Simulation summary

| formula | system | method | R(H-N) in the transition-state geometry, new bond [angstrom] | R(Ti-O) in the transition-state geometry, new bond [angstrom] | TS bond length of the O–H bond that is cleaved [angstrom] | TS bond length of the Ti–N bond that is cleaved [angstrom] | lower bound on the imaginary vibrational wavenumber of the transition state [cm^-1] |
|---|---|---|---|---|---|---|---|
| hydroxylated bixbyite Y2O3(111) (3.1 bridging OH nm⁻²) | reaction O-H* + Ti(NMe2)4 → O-Ti(NMe2)3* + HNMe2 (first ligand exchange), 1.94 nm² supercell | r2SCAN+rVV10 | 1.33 | 1.97 | 1.17 | 2.17 | 989 |